Simulation summary

The (01-12) surface of TlO(OH) (R3m, No. 160) was studied in r2SCAN+rVV10 (remark: may be polar), where its surface energy σ equals 0.77 J/m^2.
Within r2SCAN+rVV10, Sc5Ti3N8 (R-3m, No. 166) is found to have a formation enthalpy of -2.17 eV/atom.
Within DFT (r2SCAN), Ba2HgO3 (Imm2, No. 44) is found to have a formation enthalpy of -2.02 eV/atom.
Within DFT (r2SCAN), a neutral oxygen vacancy defect in CaV3O6 (P42/nmc, No. 137) is found to have a change in total cell magnetization due to one vacancy of 2 Bohr magnetons.
Within r2SCAN+U, GaVO4(110) (Cmcm, No. 63) (on: cation) (remark: with the H2O split) is found to have an E_ads(H2O) on a metal or metalloid ion of -2.40 eV.
Within DFT (r2SCAN), Mg2Fe3Ni9P7 (P-6) is found to have a shear modulus of 61 GPa and a Young's modulus E of 163 GPa.
Bi3Rh3O11 (Pn-3) was studied in DFT (r2SCAN) (remark: the magnetic order is undecided), where its maximum magnetic moment on an individual atom equals 0.34 Bohr magnetons, its volume magnetization μ0M equals 0.00 T, its absolute value of the spin polarization at EF equals 0.00 % and its energy gain of the FM state over the most stable alternative spin configuration equals -9 meV per magnetic atom.
Within RPBE, HfNi10ZnGa8(312) (I4/m, No. 87) is found to have an E_ads(C) from RPBE of 2.07 eV.
Na6SeS5(30-34) (P-62m, No. 189) was studied in r2SCAN+rVV10, where its surface energy σ equals 0.51 J/m^2.
Within DFT (r2SCAN), Ti3AlC4(100) (Pm-3m, No. 221) is found to have a surface energy σ of 1.61 J/m^2.
Within DFT (r2SCAN), ThCu4Cd (F-43m) is found to have a formation enthalpy of -0.17 eV/atom.
Within r2SCAN+rVV10, the (10-17) surface of SiS2F12 (R-3) is found to have a surface energy σ of 0.18 J/m^2.